Crystal; Symmetry; System; Theory; Remark; Result; expt.
tetragonal intermetallic MnNiCu2; #139; -; r2SCAN; -; "density of states within about 0.4 eV of the Fermi level 0.420 states/eV per atom; spin polarisation near the Fermi level -21.98 %; largest spin moment on one atom 3.828 μB"; -
tetragonal intermetallic BaCaLa; #129; (100) face, thickness t = 9.8 Å; HSE06; -; density of states within about 0.2 eV of the Fermi level 1.186 states/eV per atom; -
tetragonal intermetallic Au3Ag2; #83; -; EAM (force field); -; "shear modulus (Hill average) 33.34 GPa; Young's modulus (Hill average) 92.83 GPa; elastic constant C11 184.3 GPa; elastic constant C12 123.7 GPa; elastic constant C13 129.3 GPa; elastic constant C33 161.3 GPa"; -
Sr3Au2Sn2; C2/m; (001) surface, 22.7 Å film; optPBE-vdW; doubtful: it includes the strain energy of another functional's geometry; surface energy 0.72 J/m2; -
γ′-GaSe; -; isolated sheet, 3 ML; HSE12s; -; calculated smallest direct gap 2.189 eV; bulk GaSe (ε, P-6m2): smallest direct gap 2.03 eV (single crystal, 300 K, from excitonic lineshape fit to absorption edge, E perpendicular to c, optical absorption)
chalcopyrite In0.5Ga0.5As; -; (110) face, thickness t = 12.5 Å; HSEsol; doubtful: it includes the strain energy of another functional's geometry; surface energy 0.68 J/m2; -
LiCuAg2ZrSe4; P-42m; -; HSE06; doubtful: the cell and its end members may not have kept one structure; energy of mixing from LiAg3ZrSe4 and LiCu3ZrSe4 in the P-43m structure -8.561 meV/atom; -
orthorhombic vanadium ruthenium germanide V12RuGe3; #47; neutral vanadium on the Ge site (site 1 of 2), periodic cell with 32 atoms; v2-sregTM; -; density of states within about 0.4 eV of the Fermi level 0.950 states/eV per atom; -
orthorhombic silver zinc iodide Ag2ZnI4; #31; Bi at the Zn position (Bi_Zn), 1 out of 4; r2SCAN; -; substitution energy 1.92 eV; -
MgLa12Al3; P4/mmm; neutral Al vacancy (site 1 of 2), 32-atom cell, from the pure elements; r2SCAN+SOC; doubtful: it includes the strain energy of another functional's geometry; formation energy 2.66 eV; -
trigonal cobalt sulfide CoS; #164; -; PBEsol; -; density of states within about 0.4 eV of the Fermi level 0.791 states/eV per atom; -
cubic intermetallic HfFeCoGa; #216; Sn at the Ga position (Sn_Ga), 1 out of 8; PET-MAD-S 1.6 (machine-learned potential); -; substitution energy 0.82 eV; -
trigonal ordered AlAs0.25Sb0.75; #156; -; EV93; -; mean electron effective mass 0.15 m_e; -
monoclinic strontium silver germanide Sr2Ag2Ge; #15; -; PBEsol; -; formation energy -0.38 eV/atom; -
monoclinic intermetallic PtPd3Ag2; #11; -; PBEsol; -; "density of states within about 0.4 eV of the Fermi level 0.993 states/eV per atom; shear modulus (Hill average) 59.51 GPa; Young's modulus (Hill average) 161.2 GPa; Poisson's ratio (Hill average) 0.354; longitudinal speed of sound in a polycrystal 4.461 km/s; transverse speed of sound in a polycrystal 2.118 km/s"; -
tetragonal intermetallic VRhNiZn; #99; (110) face, thickness t = 7.7 Å; PBEsol+DMFT; -; calculated band gap 0.00 eV; -
orthorhombic sodium cadmium arsenide NaCdAs; #62; (010) face, thickness t = 8.9 Å; PBEsol+D3(BJ); doubtful: it includes the strain energy of another functional's geometry; surface energy 0.82 J/m2; -
monoclinic In2Al3P2As3; #5; (100) face, thickness t = 13.6 Å; HSE06; -; electron affinity 3.20 eV; -
IrF3; R-3c; (10-10) surface, 4.3 Å film; HSEsol; -; calculated band gap 0.00 eV; -
triclinic Ti2Pt2S6TeSe; #1; -; r2SCAN+D3(BJ); doubtful: the gap is so narrow that the bands may be inverted; hole mass (harmonic mean over directions) 0.642 m_e; -
tetragonal hafnium zirconium cobalt silicide HfZrCoSi2; #119; -; r2SCAN; -; "density of states within about 0.4 eV of the Fermi level 0.556 states/eV per atom; spin polarisation near the Fermi level 19.47 %; shear modulus (Hill average) 45.10 GPa; Young's modulus (Hill average) 122.3 GPa; elastic constant C11 185.9 GPa; elastic constant C12 127.9 GPa"; -
tetragonal intermetallic Ti3Ir2Pt; #123; -; r2SCAN+SOC; doubtful: it includes the strain energy of another functional's geometry; formation energy -0.94 eV/atom; -
triclinic InSbSTe2; #1; neutral In monovacancy (V_In) (site 2 of 2), periodic cell with 30 atoms; r2SCAN+D3(BJ); -; "mean outward shift of the defect site's first shell of neighbours -0.116 Å; largest shift of a host atom 1.009 Å"; -
MgLi2SiSeS3; Cm; -; PET-OMat-S (machine-learned potential); -; "transverse speed of sound in a polycrystal 2.881 km/s; elastic Debye temperature 346.2 K"; -
monoclinic CuCd2GaTeS3; #8; -; PET-OMat-S (machine-learned potential); -; "transverse speed of sound in a polycrystal 2.122 km/s; elastic Debye temperature 243.3 K"; -
Hf2Zr3TiFeSe2; Cm; -; PET-OMat-S (machine-learned potential); -; bulk modulus 116 GPa; -
tetragonal intermetallic TaIrZn2; #119; (100) face, thickness t = 6.3 Å; r2SCAN; -; calculated band gap 0.00 eV; -
orthorhombic intermetallic Fe2Pd6Au; #69; -; MACE-MPA-0 (machine-learned potential); -; formation energy -0.08 eV/atom; -
hexagonal intermetallic Pt3Ag; #187; neutral N interstitial defect (N_i), periodic cell with 36 atoms; r2SCAN+rVV10; -; density of states within about 0.4 eV of the Fermi level 0.933 states/eV per atom; -
Ba2Ir3O8; C2/m; N substituting for O (site 2 of 3), 1 in 16; r2SCAN; -; substitution energy 2.57 eV; -
BSe; -; Ga at the B position (Ga_B) in a sheet, 1 out of 32; r2SCAN; -; substitution energy 0.22 eV; -
rhombohedral chromium ruthenium iron germanide CrRuFeGe; #160; neutral Cr on the Fe site (Cr_Fe), periodic cell with 32 atoms; TM; doubtful: the moment doesn't fit the electron count, so bands are partly filled on this k-mesh; "net spin moment of the cell 1.777 μB; largest spin moment on one atom 1.991 μB"; -